Fe3Co2Pt4(001) in C2/m, #12, 15.0 Å film by BEEF-vdW (remark: doubtful: it includes the strain energy of another functional's geometry) => surface energy 2.05 J/m²
Fe4Pd4Ni(001) in I4/mmm, #139, 3.6 Å film by r²SCAN+rVV10 (remark: doubtful: it includes the strain energy of another functional's geometry) => surface energy 2.21 J/m²
ScNiSn(10-10) in P-62m, #189, 6.2 Å film by MACE-MPA-0 (machine-learned potential) => surface energy 1.36 J/m²
CaLaS2(110) in P4/mmm, #123, 8.6 Å film by HISS+SOC (remark: doubtful: it includes the strain energy of another functional's geometry) => surface energy 0.56 J/m²
FrAsSe3 in P21, (100) surface, 4.9 Å film by PBEsol => surface energy 0.31 J/m²
Mg8Au3Bi2(010) in Cmmm, #65, 14.6 Å film by SevenNet-l3i5 (machine-learned potential) => surface energy 0.31 J/m²
ReO3 in P6/mmm, (10-10) surface, 12.3 Å film by MACE-MPA-0 (machine-learned potential) => surface energy 1.19 J/m²
SrMg2Bi2(110) in C2/m, #12, 9.0 Å film by PBEsol+D3(BJ) (remark: doubtful: it includes the strain energy of another functional's geometry) => surface energy 0.73 J/m²
scandium(III) telluride(010) in Immm, #71, 11.5 Å film by PBEsol => surface energy 0.33 J/m²
CoNiTe4 in C2/m, (010) surface, 3.8 Å film by r2SCAN (remark: doubtful: it includes the strain energy of another functional's geometry) => surface energy 0.51 J/m²
Cd3SnSe4 in I-42m, (100) surface, 6.2 Å film by r2SCAN => surface energy 0.53 J/m²
In3AlN3P(010) in Cm, #8, 10.7 Å film by PET-OMat-S (machine-learned potential) => surface energy 0.94 J/m²
TiGeO4(110) in C2/m, #12, 10.5 Å film by PBEsol+U (remark: doubtful: it includes the strain energy of another functional's geometry) => surface energy 0.79 J/m²
Ru3Ga2Al(010) in Cmmm, #65, 19.0 Å film by HSE06 (remark: doubtful: it includes the strain energy of another functional's geometry) => surface energy 1.98 J/m²
layered LiRhO2(11-20), 9.1 Å film by rSCAN (remark: doubtful: it includes the strain energy of another functional's geometry) => surface energy 2.27 J/m²
MoIr3Al2(110) in P4/mmm, #123, 10.2 Å film by LDA (remark: doubtful: it includes the strain energy of another functional's geometry) => surface energy 2.86 J/m²
Ti5Fe4Ga in P4/mmm, (101) surface, 11.5 Å film by HSE06 (remark: doubtful: it includes the strain energy of another functional's geometry) => surface energy 2.79 J/m²
cesium hexachlorocerate(IV) in Fm-3m, #225, (111) slab, 12.2 Å film by MACE-MPA-0 (machine-learned potential) => surface energy 0.04 J/m²
K2TlPO4 in Imm2, (100) surface, 8.5 Å film by r²SCAN+D4 => surface energy 0.58 J/m²
MgYPt2(110) in Fm-3m, #225, 9.4 Å film by PBEsol => surface energy 1.14 J/m²
CsHSe in R3m, (11-20) surface, 11.2 Å film by PBEsol => surface energy 0.15 J/m²
Ti2Pt3Zn2(0001) in R-3m, #166, 13.2 Å film by optB88-vdW (remark: doubtful: it includes the strain energy of another functional's geometry) => surface energy 0.95 J/m²
TiVO3(110) in P21/m, #11, 9.8 Å film by PBEsol => surface energy 1.47 J/m²
BaMg2Au(11-20) in R3m, #160, 4.8 Å film by r2SCAN => surface energy 0.57 J/m²